Computed values

We ran RPBE on r2SCAN geometries on vacancy-mediated palladium diffusion in cubic ruthenium monosilicide [Pm-3m, cubic] (substitutional on the Ru site, paired with a Ru vacancy, chemical potentials limited by the elemental phases or spontaneous vacancy formation, competing compounds neglected) (remark: the same calculation in r2SCAN missed its lab check; may not be converged with the cell's size; an upper bound; diffusion in real samples may be far faster) and found that its activation energy of diffusion with equilibrium vacancies (Ru-rich) is 4.33 eV and its activation energy of diffusion with equilibrium vacancies (Si-rich) is 3.86 eV.

We ran r2SCAN on HSE06 geometries on germanium-site chromium (Cr_Ge) in rutile germanium dioxide [P42/mnm, tetragonal] (charge 0, spin 1, about D2h symmetry, nucleus: O with 2 Ge at 1.89 Å and 1 Cr at 1.90 Å, 1.9 Å from the atom with the most spin, mean of 2 alike) (remark: in a test radical the isotropic part was over 25% off the all-electron value) and found that its isotropic ¹⁷O hyperfine coupling a is 4.48 MHz and its axial ¹⁷O hyperfine coupling b (A∥ = a + 2b) is 2.42 MHz.

We ran DFT (LDA) on La–Sc co-doped polar o-phase ZrO2 (Pca2_1) with La on 6.25% and Sc on 6.25% of cation sites, compensated by vacancies on 3.12% of O sites (stress-free, Zr28La2Sc2O62 SQS supercell, one configuration) (remark: not checked against measurements; a more distorted form of the stress-free polar phase is lower) and found that its mean optical permittivity is 5.38.

When the reaction Ga(tfac)3* → Ga vacancy + Ga(tfac)3(g) (tfac = trifluoroacetylacetonate) at a top Ga atom (originally bonded to 3 F and 2 O) on fluorine-passivated β-Ga2O3(010) with 11.6 fluorine atoms per nm² (1.37 nm² supercell) is calculated with rev-vdW-DF2//r2SCAN+rVV10 (remark: not checked against measurements; a state may be metastable; crowded by its periodic images; the surface is metastable, as it has a lower form), the desorption energy of the etch product is 2.67 eV.

We ran rev-vdW-DF2 on an ordered monolayer of the thiol C11H25NS (R-SH → RS* + ½ H2, R = 11-aminoundecyl) on pristine (111) facet of Pt (molecular coverage 5 nm⁻², 1 per periodic cell) and found that its number of gauche bonds in the tails is 0 per cell, its mean number of bonds to the surface is 2 per molecule and its mean bond length from the molecule's S to the surface's Pt is 2.33 Å.

When a Ga atom (bonded to 5 O at 1.84 to 2.06 Å) in amorphous Ga-Zn-O with Ga:Zn = 5:1 (defect-free, melt-quenched sample 5) is calculated with DFT (r2SCAN) (remark: such values missed their lab check; a learned potential made the glass), the quadrupole coupling C_Q of ⁷¹Ga is 9.6 MHz and the field-gradient asymmetry η is 0.26.

When iron at an interstitial site (Fe_i) in HZO [P21, monoclinic] (chemically ordered alloy) is calculated with hybrid DFT (HSE06) (remark: a lower state may be missing; less sure for a partly filled d or f shell; the host's gap may be too narrow; this method missed its lab check), the transition level above valence band (+4/+3) is 1.16 eV, the transition level below conduction band (+4/+3) is 4.57 eV, the transition level above valence band (+3/+2) is 2.04 eV, the transition level below conduction band (+3/+2) is 3.70 eV, the transition level above valence band (+2/+1) is 3.21 eV and the transition level below conduction band (+2/+1) is 2.53 eV.

We ran DFT (PBEsol) on the band of the symmetric C-H stretch of CH3 bonded to Si (3 modes per cell) at the reacting site after the step O-H* + SiMe3(NMe2) → O-SiMe3* + HNMe2 on α-cristobalite SiO2(101) surface with 4.9 single silanol groups per nm² (1.6 nm² surface cell) (remark: not checked against measurements; the product may have lower forms; rough, from few k-points) and found that its infrared intensity (per cell, summed over both in-plane directions) is 9.8 km/mol.

When the titanium-vacancy pair (Ti_Hf–V_Hf) in hafnon (hafnium silicate) (charge -1, spin 1/2, about C1 symmetry, nucleus: Si with 4 O at 1.61 to 1.69 Å, 1.69 Å from the atom with the most spin) is calculated with hybrid DFT (HSE06) (remark: this charge is never the stable one; the isotropic part lacks core polarization), the isotropic ²⁹Si hyperfine coupling a is 32.8 MHz and the axial ²⁹Si hyperfine coupling b (A∥ = a + 2b) is -1.06 MHz.

We ran HSE06 on r2SCAN geometries on a Zn atom (bonded to 4 O; to 5 O without the defect; 2.40 Å from the defect) at an O vacancy holding one H (charge +1; as H on metal; the missing O was bonded to 5 Zn; nearest metals Zn at 2.1 Å, Zn at 2.1 Å, Zn at 2.4 Å, Zn at 2.4 Å and Zn at 2.8 Å) in amorphous Ga-Zn-O with Ga:Zn = 1:5 (remark: such values missed their lab check; a learned potential made the glass) and found that its quadrupole coupling C_Q of ⁶⁷Zn is -23.9 MHz.

We ran DFT (r2SCAN) on interstitial Nb in amorphous Ta75Si25 (atom relaxed after insertion at the largest voids, unweighted mean over sites) (remark: this method missed its lab check; a learned potential made the glass; some hops end in hardly any well; single hops understate the barrier to diffusion) and found that its barrier of the easiest single hop is 1.86 eV and its solution energy at the easiest hop's saddle (against bulk Nb) is 3.17 eV.

We ran r2SCAN ΔSCF on r2SCAN+rVV10 geometries on an N atom (in C2H6N; bonded to 2 C, and to 2 Ti of the surface) of the adsorbed product of the step Hf(NMe2)3* → Hf(NMe2)2* + NMe2* (earlier: Hf(NMe2)4 dissociates at its bond to NMe2) on bare, unpassivated (100) TiN (surface coverage 0.86 nm⁻²) (remark: its lab check passed, but had no case like this; the program warned about the relaxation's electronic state; the product may have lower forms) and found that its core-level N 1s binding energy (from the Fermi level, calibrated to one measured line) is 397.84 eV, its core-level N 1s binding-energy shift (relative to the substrate's own line) is 0.62 eV, its initial-state part of the N 1s shift (relative to the substrate's own line) is -0.20 eV and its final-state (screening) part of the N 1s shift (relative to the substrate's own line) is 0.82 eV.

We ran PBEsol ΔSCF on HSE06 geometries on a Si atom (bonded to 3 O at 1.61 to 1.63 Å and 1 Si at 2.34 Å; 4.0 Å from the defect's centre; 0.6 Å into the amorphous SiO2 from the interface) at a Si dangling bond (backed by three O) (charge 0; spin moment 1 μB; 1.2 Å into the amorphous SiO2 from the interface) in a stack of SiO2 on Si(111) (model 2) (remark: atoms' shifts narrowly missed their lab check; one small model of the interface; the mean of any spin-split line; the frozen core made Si's shifts 12% too large in test molecules) and found that its core-level Si 2p binding-energy shift (relative to the same atom without the defect) is 0.01 eV.

When solid Fe(C8H13SeSi)(C5H5) (C8H13SeSi has SMILES C[Si](C)(C)[Se]c1ccc[cH-]1) (molecular crystal, space group Pnma, 4 formula units per primitive cell) is calculated with rev-vdW-DF2 (remark: this method missed its lab check on differences between like compounds; this functional's sublimation energies depend on the pseudopotentials), the static sublimation energy (no vibrations) is 113.4 kJ/mol, the sublimation enthalpy at 298 K is 108.4 kJ/mol, the energy to separate the crystal into unrelaxed molecules is 115.7 kJ/mol and the energy change of a free molecule on relaxing from its shape in the crystal is -2.3 kJ/mol.

When Ga randomly substituted for Al in cubic nickel monoaluminide [Pm-3m, cubic] (Al-site fraction 50%, overall site fraction 25.0/100) is calculated with r2SCAN on PBEsol geometries, the density of states at the Fermi level is 0.37 states/(eV atom).

We ran ωB97X-D3(BJ) on the transition state for the gas-phase ligand-exchange reaction SiH2I2 + SiCl(CH3)3 → SiH2ClI + SiI(CH3)3 (on the singlet potential energy surface) and found that its magnitude of the imaginary frequency is 127 cm-1 and its total Hirshfeld charge on the first reactant's atoms is -0.24 e.

When a Si vacancy defect near the (001) Si/Si2N2O interface (0.9 Å into the Si from interface 2, at a site bonded to 1 N + 1 O + 2 Si) is calculated with DFT (r2SCAN) (remark: one site in one model; the carrier is trapped on other atoms nearby; a broken-symmetry spin state; the same calculation in HSE06 missed its lab check), the transition level above valence band of Si (0/-1) is 0.54 eV.

When the homogeneous gas reaction WO2Cl2 + HCOOH → WO(HCOO)(OH)Cl2 (addition route) is calculated with PBE0-D3(BJ)//ωB97X-D3(BJ) (remark: not checked against measurements; part of the path wasn't followed, so the barrier may be higher), the transition-state enthalpy at 298 K (relative to the separated reactants, singlet path, step 2 of 2) is -36.2 kJ/mol.

When Hg on Al's site in alpha-Al2O3 [R-3c] (charge +2, spin 1/2, about C1 symmetry, nucleus: O with 3 Al at 1.89 to 2.02 Å and 1 Hg at 2.00 Å, 2.82 Å from the atom with the most spin) is calculated with r2SCAN on HSE06 geometries, the quadrupole coupling eQVzz/h of ¹⁷O is -9.66 MHz and the net spin on the atom (in its Voronoi cell) is 0.038 electrons.

When the fluorine-lutetium pair (F_O–Lu_Hf) in m-hafnium oxide (net charge +1, electron spin 1/2, host O site with 3 bonds to Hf averaging 2.08 Å, symmetry close to C1) is calculated with DD-PBE0 on HSE06 geometries, the net spin on all the F atoms is 0.00 electrons, the net spin on all the Hf atoms is -0.04 electrons, the net spin on all the Lu atoms is 0.00 electrons and the net spin on all the O atoms is 1.03 electrons.

We ran r2SCAN+rVV10 on a single Cu adatom on Al(111) with Pd in a quarter of its top layer (remark: the adatom is metastable, as it's lower once it enters or rearranges the surface; the adatom is partly embedded, or the surface buckles under it; probably depends on the cell's size; the added element's arrangement is assumed) and found that its distance to the nearest Al atom (at its lowest site) is 2.33 Å, its height above the clean surface's outermost atom (at its lowest site) is 0.71 Å and its magnitude of its Hirshfeld spin moment (at its lowest site) is 0.00 μB.

We ran HSE06 on r2SCAN geometries on a Ga atom (bonded to 4 O; to 5 O without the defect; 3.87 Å from the defect) at an O vacancy (charge +2; the missing O was bonded to 3 Ga; nearest metals Ga at 2.1 Å, Ga at 2.5 Å, Ga at 2.8 Å, Ga at 3.1 Å and Ga at 3.2 Å) in amorphous In-Ga-O with In:Ga = 1:5 (remark: such values missed their lab check; a learned potential made the glass) and found that its quadrupole coupling C_Q of ⁷¹Ga is 25.2 MHz.

We ran PBEsol ΔSCF on r2SCAN+rVV10 geometries on a surface Si atom (bonded to H and 2 Si, and to P of the adsorbate; 1.5 Å below the adsorbate-free surface's top heavy atom) beside reacted PCl3 (split into Cl2P (on Si) and Cl (on Si)) on Si(100)-(2×1) slab with one OH at the same end of every dimer in a row and one H at the opposite end (surface coverage 0.85 nm⁻²) (remark: its lab check passed, but had no case like this; the surface is metastable, as it has a lower form; other products may be lower) and found that its core-level Si 2p3/2 binding energy (from the vacuum level of the adsorbate-free surface, calibrated to one measured line) is 104.11 eV and its core-level Si 2p3/2 binding-energy shift (relative to the substrate's own line) is 0.40 eV.

When an O atom (neighbours Ga at 1.84 Å (which has 4 O), Zn at 1.89 Å (4 O), Zn at 1.94 Å (4 O)) in amorphous Ga-Zn-O with Ga:Zn = 1:2 (defect-free, melt-quenched sample 5) is calculated with DFT (r2SCAN) (remark: not checked against measurements; a learned potential made the glass), the initial-state O 1s binding-energy shift (relative to its element's mean in the defect-free film) is 0.01 eV.